## bare ruthenium(0001), reaction C7H15F3NSi* → CH2* + C6H13F3NSi* at a full inhibitor layer of (dimethylamino)dimethyl(3,3,3-trifluoropropyl)silane (bound by SiMe2(C2H4CF3)(NMe2) → SiC7H15NF3* + ½ H2; 1.9 per nm²), 1.57 nm² periodic slab model
transition-state theory on r²SCAN+rVV10 results
remark: this method missed its lab check on layers' densities and losses; with estimated vibrations
Ea(forward, 250 °C) in the Arrhenius rate law: 0.16 eV
log10(A/s⁻¹) for the forward reaction at 250 °C: 12.7
log10[k₊ (s⁻¹)] for the forward reaction at 250 °C: 11.2
log10 of the forward turnover frequency in s⁻¹ at 250 °C, neglecting the reverse reaction: 11.2

## bare Cu(111), reaction C4H11O3Si* → C4H9* + H2O3Si* at a full inhibitor layer of butyltrihydroxysilane (bound by Si(nBu)(OH)3 → SiC4H11O3* + ½ H2; 5.4 per nm²), 1.48 nm² cell
transition-state theory on r²SCAN+rVV10 results
remark: this method missed its lab check on layers' densities and losses; the reference surface relaxed to a lower form; with estimated vibrations
Ea(forward, 250 °C) in the Arrhenius rate law: 2.92 eV
log10(A/s⁻¹) for the forward reaction at 250 °C: 13.7
log10[k₊ (s⁻¹)] for the forward reaction at 250 °C: -14.4
log10 of the forward turnover frequency in s⁻¹ at 250 °C, neglecting the reverse reaction: -14.4